Computed values

amorphous InGaZnO$_{4}$ with a low mass density of 4.75 g cm⁻³, O atom (bonded to 3 In and 1 Ga; 3.12 Å from the defect) at an O vacancy (charge 0; the missing O was bonded to 1 In, 1 Ga and 1 Zn; nearest metals In at 1.6 Å, Ga at 1.7 Å, Zn at 1.8 Å, In at 3.7 Å and Zn at 4.0 Å) by LAK on r2SCAN geometries (remark: such values missed their lab check; a learned potential made the glass) -> ¹⁷O quadrupole coupling C_Q (eQV_zz/h) -2.82 MHz